First-principles data

A (010) slab of Pt$_{6}$Co$_{5}$W (Cmmm) (5.7 Å film) was studied in r2SCAN, where its work function Φ equals 4.9 eV.

A (110) slab of Pt$_{2}$YCa (Fm$\bar{3}$m) (7.3 Å film) was studied in PBEsol, where its work function Φ equals 3.3 eV.

The (10-10) surface of ScAuIn (P-62m) (11.0 Å film) was studied in r2SCAN, where its work function Φ equals 4.5 eV.

A (100) slab of CuThPO (P4/nmm) (11.6 Å film) was studied in r2SCAN, where its work function Φ equals 3.2 eV.